First-principles data

SnCuSbTe3 (space group P2_1/m); r²SCAN+rVV10; mean Bader basin volume (Cu) 15.1 Å³; mean Bader basin volume (Sn) 26.5 Å³; mean Bader basin volume (Sb) 25.5 Å³; mean Bader basin volume (Te) 36.6 Å³
Ga2Y7Te2 (space group Imm2); r2SCAN; mean Bader basin volume (Y) 21.2 Å³; mean Bader basin volume (Ga) 38.1 Å³; mean Bader basin volume (Te) 41.6 Å³
gordonite (MgAl2(PO4)2(OH)2·8H2O); r2SCAN; mean Bader basin volume (Mg) 4.6 Å³; mean Bader basin volume (Al) 3.2 Å³; mean Bader basin volume (H) 1.8 Å³; mean Bader basin volume (P) 2.8 Å³; mean Bader basin volume (O) 15.6 Å³
Ca2B2O5 (space group P2_1/c); r2SCAN; mean Bader basin volume (Ca) 12.0 Å³; mean Bader basin volume (B) 1.6 Å³; mean Bader basin volume (O) 16.2 Å³